First-principles data

Q: What does rev-vdW-DF2 give for zirconium on the platinum site in sudovikovite (PtSe2) (1 out of 9) (remark: doubtful: it includes the strain energy of another functional's geometry)?
A: The ΔE_sub is -2.07 eV.

Q: What does HSE06 give for the Sc4AsS3 (100) surface (I4/mmm) (7.8 Å thick film)?
A: The computed VBM–CBM gap is 0.00 eV.

Q: What does OFR2 give for a neutral missing zirconium atom (site 4 of 5) in ScZr12Al3 intermetallic (P4/mmm) (32-site supercell, all Δμ = 0 relative to the elemental phases) (remark: doubtful: it includes the strain energy of another functional's geometry)?
A: The ΔEf is 2.32 eV.

Q: What does HSE06 give for the (100) facet of SrAu2Zn2 intermetallic (I4/mmm) (8.4 Å thick film)?
A: The work function is 3.61 eV.

Task: estimate the PET-OMAD-S (machine-learned potential) result for Be2SnGeP4 (I-4).
Answer: VRH shear modulus G 50.00 GPa, aggregate Young's modulus Y (VRH) 124.0 GPa, c11 127.1 GPa, c12 55.77 GPa, c13 55.65 GPa and c33 128.6 GPa

Task: estimate the PBEsol result for a neutral scandium-on-iron antisite in Sc2FeAu intermetallic (P4/mmm) (32 atoms per supercell).
Answer: N(E) within ~0.4 eV of EF 0.654 states/eV per atom

Task: estimate the r²SCAN result for iron on the iridium site in TiTaIr2Co4 intermetallic (P4mm) (1 out of 8).
Answer: ΔE_sub -0.81 eV

Q: What does r²SCAN give for La3Pd3Ag3Al5Ga (P1) (intermediate pair configuration)?
A: The minimum Ga–Ga separation is 4.544 angstrom.

Q: What does rev-vdW-DF2 give for HfZrTiS3Se3 (R3)?
A: The E_f is -1.45 eV atom⁻¹.

Task: estimate the PBEsol result for a neutral Nb vacancy in NbMoN (P3m1) (27-atom cell).
Answer: N(E) within ~0.4 eV of EF 0.487 states/eV per atom

Q: What does PET-OMAD-S (machine-learned potential) give for gallium on the tin site in Hf2SnGeO8 (Cmm2) (1 out of 4)?
A: The ΔE_sub is 0.70 eV.

Q: What does PBEsol give for a (110) thin film of CaYIr intermetallic (t ≈ 7 Å, outermost Ca atoms replaced with Mg)?
A: The work function is 3.47 eV.

Task: estimate the SOGGA result for Hf2CBi (P63/mmc).
Answer: N(E) within ~0.2 eV of EF 0.439 states/eV per atom

Task: estimate the r²SCAN result for La3Mn2N5 (Immm) (remark: not the ground state; doubtful).
Answer: E_f -1.16 eV atom⁻¹

Task: estimate the r²SCAN+D3(BJ) result for a 2D sheet of AsNbO4 (P-1) (thickness 1 layer).
Answer: E_f -2.14 eV atom⁻¹

Task: estimate the HSE06 result for the (010) facet of lanthanum chromium sulfide LaCrS3 (Pnma) (3.8 Å thick film).
Answer: mean distance to the closest neighbouring atom 2.370 angstrom, slab thickness d between the centres of the outermost atoms 3.385 angstrom and shortest interatomic contact 2.258 angstrom

Q: What does SevenNet-l3i5 (machine-learned potential) give for the scandium telluride Sc3Te (Cmcm)?
A: The volume is 24.2 Å^3/atom.

Task: estimate the PBEsol result for the (010) facet of Sr4Ca3Zn2 intermetallic (C2/m) (4.2 Å thick film).
Answer: work function 2.60 eV

Q: What does HSEsol+SOC give for the (0001) facet of TaSn2 intermetallic (P6422) (12.3 Å thick film)?
A: The N(E) within ~0.2 eV of EF is 0.510 states/eV per atom.

Q: What does HSEsol give for nickel on the silicon site (site 3 of 3) in ordered PdGe0.25Si0.75 (Pm) (1 out of 12) (remark: doubtful: the average over energy may be far from the value at the Fermi level itself, and can even change the other way)?
A: The N(E) within ~0.4 eV of EF is 0.203 states/eV per atom.

Q: What does r²SCAN give for the (11-20) facet of hafnium gallium carbide Hf2GaC (R-3m) (6.5 Å thick film)?
A: The mean distance to the closest neighbouring atom is 2.322 angstrom, the slab thickness d between the centres of the outermost atoms is 4.819 angstrom and the shortest interatomic contact is 2.149 angstrom.

Task: estimate the r²SCAN result for Hf8Si (I4/mmm).
Answer: N(E) within ~0.4 eV of EF 0.935 states/eV per atom

Task: estimate the BEEF-vdW result for a neutral C interstitial in SrNiCu2 (R3m) (32-atom cell, from the pure elements) (remark: doubtful: it includes the strain energy of another functional's geometry).
Answer: ΔEf 1.90 eV

Q: What does r²SCAN give for the Rb2TeAt6 (101) surface (I4/m) (13.5 Å thick film)?
A: The γ_surf is 0.07 J/m^2.

Q: What does LDA give for chlorine on the oxygen site (site 3 of 4) in Bi2GeO5 (Cm) (1 out of 20) (remark: doubtful: it includes the strain energy of another functional's geometry)?
A: The ΔE_sub is 1.83 eV.

Q: What does HSE06 give for a (110) thin film of Ta4VMo intermetallic (t ≈ 9 Å, outermost V atoms replaced with Cr)?
A: The computed VBM–CBM gap is 0.00 eV.

Task: estimate the r²SCAN result for the (010) facet of vanadium molybdenum arsenide VMoAs4 (Cm) (8.2 Å thick film).
Answer: work function 4.71 eV

Task: estimate the PET-OMAD-S (machine-learned potential) result for Tl4Ga4S6TeSe (Cm).
Answer: polycrystalline shear wave velocity 1.637 km/s and Debye temperature from elastic wave velocities 188.7 K

Q: What does HISS give for ordered InAs0.4Sb0.6 (R-3m)?
A: The N(E) within ~0.2 eV of EF is 0.449 states/eV per atom.

Q: What does HSE06 give for the hafnium titanium molybdenum nitride HfTi4MoN6 (C2/m)?
A: The N(E) within ~0.4 eV of EF is 0.292 states/eV per atom.

Q: What does r²SCAN+SOC give for the (110) facet of zirconium niobium nitride Zr3Nb2N5 (C2/m) (12.0 Å thick film)?
A: The computed VBM–CBM gap is 0.00 eV.

Q: What does PET-OMAD-S (machine-learned potential) give for Y2Ga4ScAlN8 (Amm2)?
A: The K0 is 148 GPa.